PdF₄ [Cmce]
functional: r²SCAN+D3(BJ)
unit-cell parameter a: 5.403 angstrom
unit-cell edge length b: 9.524 angstrom
cell length c: 4.623 angstrom
density ρ: 5.093 g/cm3
mean nearest-neighbor separation: 1.913 angstrom
average interlayer distance d: 4.762 angstrom

Mn3Fe4 [R3], Ni substituting for Fe (site 2 of 2), 1 in 20
functional: DFT-r2SCAN
remark: doubtful: the cells may be in different spin or electronic states, so their differences needn't come from the stated change
unit-cell parameter a: 11.05 angstrom
cell length c: 2.545 angstrom
mean distance between the dopant and its 8 nearest neighbours: 2.530 angstrom
atomic volume change ΔΩ/Ω0: 14.35 %

Co₃GaAl₂In [C2/m]
functional: DFT-r2SCAN
unit-cell parameter a: 5.796 angstrom
unit-cell edge length b: 8.274 angstrom
cell length c: 4.884 angstrom
density ρ: 7.121 g/cm3
mean nearest-neighbor separation: 2.454 angstrom
average nearest-neighbor distance around In (CN = 6): 2.527 angstrom

Fe₁₂CoGe₃ [Pm3̄m]
functional: DFT-PBEsol
unit-cell parameter a: 5.629 angstrom

Ta₂Mo₃CrN₆ [C2/m]
functional: DFT-r2SCAN
unit-cell parameter a: 14.79 angstrom
unit-cell edge length b: 2.875 angstrom
cell length c: 5.655 angstrom
density ρ: 10.86 g/cm3
mean nearest-neighbor separation: 2.137 angstrom
lattice angle β of the conventional cell: 90.08 °

HfAu₂Al [Fm3̄m]
functional: DFT-r2SCAN
unit-cell parameter a: 6.572 angstrom
experimental value: a = 6.55 Å (Cu2AlMn type, from two-phase alloy of this nominal composition, X-ray powder diffraction)

SrPd₂GeP [I4mm], Pd-site Cd, 1 in 10
functional: DFT-r2SCAN
unit-cell parameter a: 4.328 angstrom
cell length c: 10.16 angstrom
mean distance between the dopant and its 4 nearest neighbours: 2.664 angstrom
atomic volume change ΔΩ/Ω0: 1.732 %

Zr₈Rh [I4/mmm]
functional: DFT-r2SCAN
unit-cell parameter a: 10.85 angstrom
cell length c: 3.304 angstrom
density ρ: 7.111 g/cm3
mean nearest-neighbor separation: 2.966 angstrom
average nearest-neighbor distance around Zr (CN = 14): 3.257 angstrom

Al₇P₂As₅ [Cm]
functional: DFT-r2SCAN
unit-cell parameter a: 17.32 angstrom
unit-cell edge length b: 3.974 angstrom
cell length c: 9.733 angstrom

In8N3P2As3 [Pm]
functional: DFT-r2SCAN
unit-cell parameter a: 6.914 angstrom
unit-cell edge length b: 3.974 angstrom
cell length c: 13.24 angstrom

Ca₂PdAu [Fm3̄m]
functional: DFT-r2SCAN
unit-cell parameter a: 7.117 angstrom
density ρ: 7.068 g/cm3
mean nearest-neighbor separation: 3.082 angstrom
minimum interatomic distance: 3.082 angstrom

Fr₂TlAlF₆ [Fm3̄m], Al-site Si, 1 in 4
functional: DFT-r2SCAN
unit-cell parameter a: 9.212 angstrom
mean distance between the dopant and its 6 nearest neighbours: 1.700 angstrom
atomic volume change ΔΩ/Ω0: 2.580 %

ordered Sn₀.₆Ge₀.₄ [Cm]
functional: DFT-r2SCAN
unit-cell parameter a: 14.59 angstrom
unit-cell edge length b: 4.399 angstrom
cell length c: 10.74 angstrom

ordered PbS₀.₅Se₀.₅ [Pm], S-site N (site 2 of 3), 1 in 6
functional: DFT-PBEsol
unit-cell parameter a: 5.974 angstrom
unit-cell edge length b: 5.975 angstrom
cell length c: 9.446 angstrom
mean distance between the dopant and its 6 nearest neighbours: 2.749 angstrom
atomic volume change ΔΩ/Ω0: -2.253 %

Cs3H2F [I4/mmm]
functional: DFT-r2SCAN
unit-cell parameter a: 4.397 angstrom
cell length c: 18.67 angstrom

Ga₄GeSb₂Te [I4̄2m], Sb-site Sn, 1 in 10
functional: DFT-r2SCAN
unit-cell parameter a: 6.049 angstrom
cell length c: 12.09 angstrom
mean distance between the dopant and its 4 nearest neighbours: 2.605 angstrom
atomic volume change ΔΩ/Ω0: -0.061 %